Simulation summary

* AgInCr4S8 [F-43m]: r2SCAN meta-GGA formation enthalpy -0.95 eV/atom
* Cu4ZnFeGe2S8 [Amm2]: r²SCAN and HSE06 second-order elastic constant C44 49.1 GPa, second-order elastic constant C55 48.9 GPa, second-order elastic constant C66 20.2 GPa
* Sr3Te2S [P-3m1]: r²SCAN+rVV10 highest phonon frequency ω_max 241 1/cm, highest long-wavelength LO phonon frequency ωLO 241 1/cm, phonon band centre 117 1/cm, Debye temperature from the first moment of the phonon density of states 224 K, width of the widest forbidden frequency range between phonon bands 0 1/cm, vibrational energy at 0 K 21.7 meV/atom
* AlSbO3 [R-3]: HSE06 hybrid DFT high-frequency dielectric constant ε∞ 3.54, refractive index 1.88, refractive index anisotropy (Δn) 0.077, normal-incidence reflectivity from ε∞ 0.094, electronic part of the polarisability (αel) 7.61 Å³ per formula unit
* TlAsF6 [R-3]: HSE06 hybrid DFT high-frequency dielectric constant ε∞ 2.31, refractive index 1.52, refractive index anisotropy (Δn) 0.019, normal-incidence reflectivity from ε∞ 0.042, electronic part of the polarisability (αel) 8.78 Å³ per formula unit
* In2Se3 [P-3m1], p-type carriers: HSE06 + spin-orbit coupling Seebeck coefficient (1e+18 cm⁻³ doping, 900 K) -152 μV/K, Seebeck coefficient (1e+19 cm⁻³ doping, 900 K) 133 μV/K, Seebeck coefficient (1e+20 cm⁻³ doping, 900 K) 386 μV/K, Seebeck coefficient (1e+21 cm⁻³ doping, 900 K) 204 μV/K
* RbNdO2 [R-3m]: r2SCAN meta-GGA (remark: without LO-TO splitting) highest-frequency Γ mode without LO–TO splitting 446 1/cm
* MnInCr2O6 [P1], T = 600 K: r²SCAN+U κL along a in a single 100 nm grain 3.6 W m⁻¹ K⁻¹, κL along b in a single 100 nm grain 3.5 W m⁻¹ K⁻¹, grain-interior phonon thermal conductivity parallel to c at 100 nm grain size 3.6 W m⁻¹ K⁻¹